r²SCAN gives LuSF in P4/nmm a static dielectric constant of 16.1.